Computed values

TaZrTeS3 [Pm, no. 6] by r2SCAN+rVV10 (remark: doubtful: it includes the strain energy of another functional's geometry) -> ΔE_mix vs. P2/m TaZrS4 and P2/m TaZrTe4 12.62 meV atom⁻¹